{"compound": "MgSiS3", "space_group": "No. 11", "method": "hybrid DFT (HSE06)", "calculated direct band gap [eV]": 3.06, "calculated band gap with SOC [eV]": 3.01}
{"compound": "Rb2AgPBr6", "space_group": "Fm-3m", "method": "r2SCAN+rVV10 shifted to the HSE06 gap", "refractive index in the long-wavelength limit": 2.52, "electronic contribution to the dielectric constant": 6.35, "refractive index at 589 nm": 3.34, "direct absorption onset at α = 1 μm⁻¹ [eV]": 2.29, "calculated blueshift of the absorption onset from the bandgap [eV]": 1.33, "direct absorption onset at α = 10 μm⁻¹ [eV]": 2.29}
{"compound": "Ba2RhPt3Ge4", "space_group": "No. 115", "method": "DFT (r2SCAN)", "interband part of Im ε(ω) at a photon energy of 3 eV": 6.9, "interband part of Im ε(ω) at a photon energy of 5 eV": 6.7}
{"compound": "PbMo6Se8", "space_group": "R-3", "method": "DFT (r2SCAN)", "EFG Vzz (Pb) [×10²¹ V/m²]": -18.3, "asymmetry parameter η of the Pb EFG tensor": 0.00, "EFG Vzz (Mo) [×10²¹ V/m²]": -2.86, "asymmetry parameter η of the Mo EFG tensor": 0.62, "magnitude of e²qQ/h at the Mo site [MHz]": 1.52, "highest Mo NQR frequency [MHz]": 0.429}
{"compound": "Rb3AmV2O8", "space_group": "No. 164", "method": "r2SCAN shifted to the HSE06 gap", "n(E ⊥ c) at 589 nm": 1.87, "index of refraction along c at a wavelength of 589 nm": 1.86}
{"compound": "V2ZnC", "space_group": "P63/mmc", "method": "DFT (r2SCAN)", "mean V Bader volume [Å3]": 9.8, "mean Zn Bader volume [Å3]": 17.1, "mean C Bader volume [Å3]": 10.5}
{"compound": "Eu(IO3)2", "space_group": "C2/c", "method": "DFT (r2SCAN)", "Fermi-level density of states g(EF) in the presence of SOC [per eV per atom]": 0.75}
{"compound": "YZr", "space_group": "No. 63", "method": "DFT (r2SCAN)", "reflectivity (450 nm) [%]": 58, "reflectivity (550 nm) [%]": 61, "reflectivity (633 nm) [%]": 60, "reflectivity (650 nm) [%]": 60}
{"compound": "C8H14Br2N2O2", "space_group": "No. 14", "method": "r2SCAN+SOC", "r2SCAN gap with SOC [eV]": 4.43}
{"compound": "Rh2HfIn", "space_group": "No. 139", "method": "DFT (r2SCAN)", "absorptive part ε2 of the interband dielectric function averaged from 800 to 2500 nm": 16}
{"compound": "ScTi4Fe5", "space_group": "No. 123", "method": "DFT (r2SCAN)", "average net Bader charge per Sc atom [e]": 1.37, "average net Bader charge per Ti atom [e]": 1.29, "average net Bader charge per Fe atom [e]": -1.31}
{"compound": "CuZn(SeO3)2", "space_group": "P21/c", "method": "r2SCAN+U", "average net Bader charge per Cu atom [e]": 1.28, "average net Bader charge per Zn atom [e]": 1.40, "average net Bader charge per Se atom [e]": 2.09, "average net Bader charge per O atom [e]": -1.14}
{"compound": "ZnSnTeO6", "space_group": "No. 163", "method": "DFT (r2SCAN)", "Pugh's ratio B/G": 1.99, "longitudinal speed of sound [km/s]": 6.90, "speed of sound (transverse waves) [km/s]": 3.79, "average speed of sound [km/s]": 4.22, "Debye characteristic temperature [K]": 562, "minimum lattice thermal conductivity [W/(m K)]": 1.6}
{"compound": "SrPtAuSb2", "space_group": "No. 11", "method": "DFT (r2SCAN)", "Fermi-level density of states g(EF) in the presence of SOC [per eV per atom]": 0.26}
{"compound": "Rh3As2", "space_group": "No. 11", "method": "DFT (r2SCAN)", "(ρλ)_max (worst transport axis) [×10⁻¹⁶ Ω m²]": 28.4}
{"compound": "Rb2LiSbBr6", "space_group": "No. 225", "method": "r2SCAN+rVV10", "4p orbital population per Rb atom (occupied states)": 6.0, "normalized first moment of the occupied Rb 4p projected density of states about the VBM [eV]": -10.20, "5s orbital population per Sb atom (occupied states)": 2.0, "normalized first moment of the occupied Sb 5s projected density of states about the VBM [eV]": -7.52, "5p orbital population per Sb atom (occupied states)": 2.1, "4p orbital population per Br atom (occupied states)": 5.6}